DFT results

| crystal | system | theory | remark | initial-state zinc 1s core-electron binding energy minus its mean value in the film without defects [eV] | initial-state Zn 1s core-level binding energy shift relative to the same atom in the defect-free structure [eV] |
|---|---|---|---|---|---|
| amorphous InGaZnO4 | Zn atom (bonded to 4 O; 3.93 Å from the defect) at an O vacancy holding one H (charge +1; as H on metal; the missing O was bonded to 1 Ga and 3 Zn; nearest metals Zn at 1.8 Å, Zn at 1.9 Å, Zn at 2.6 Å, Ga at 3.0 Å and In at 3.4 Å) | r2SCAN | not checked against measurements; a learned potential made the glass; without the cell's charged background, about 0.2 eV higher per unit of positive charge; with the core hole its sign may differ | -0.53 | -0.22 |